Simulation summary

| formula | space group | case | experiment | theory | remark | result |
|---|---|---|---|---|---|---|
| wurtzite GaN | P63mc | - | band gap = 3.39 eV (bulk) | r2SCAN meta-GGA | - | theoretical VBM–CBM gap 2.30 eV |
| cubic ordered PtAl<sub>0.25</sub>Ga<sub>0.75</sub>Ge | P-43m, No. 215 | - | - | GGA-PBEsol | - | formation energy per atom -0.54 eV atom⁻¹ |
| orthorhombic LaNi<sub>2</sub>PN | Cmcm, No. 63 | - | - | DFT-LDA | doubtful: it includes the strain energy of another functional's geometry | formation energy per atom -0.99 eV atom⁻¹ |
| NbMoPt6Zn4 | I4/mmm | - | - | GGA-PBEsol | - | compression modulus 220 GPa |
| Zr2TaSiC4 | P3m1 | +3% biaxial strain in the (11-20) plane | - | r2SCAN meta-GGA | - | V/N 14.8 Å³ per atom |
| tetragonal ordered Ca<sub>0.8</sub>Ba<sub>0.2</sub>Te | I4/mmm, No. 139 | - | - | GGA-PBEsol | - | V/N 33.6 Å³ per atom |
| monoclinic MgV<sub>2</sub>Cl<sub>6</sub> | C2/m, No. 12 | - | - | HISS | not the ground state | theoretical VBM–CBM gap 5.28 eV |
| orthorhombic NbTaV | Imma, No. 74 | - | - | SevenNet-0 (machine-learned potential) | - | V/N 17.1 Å³ per atom |